At the r²SCAN+rVV10 level, amorphous Sn0.37Ga0.35In0.28O1.69 (remark: a learned potential made the glass; this method failed its lab check; its conductivities tend to be low) shows a vibrational thermal conductivity at 600 K in the Allen–Feldman model of 0.914 W/(m K).